Calculated properties

HSE06 run on Pb5SnSSe5 (P1, no. 1), substitutional antimony on the lead site (site 4 of 5), 1/15 substitution finished: calculated maximum gap around the Fermi energy = 0.518 eV, calculated energy gap between occupied and unoccupied states = 0.000 eV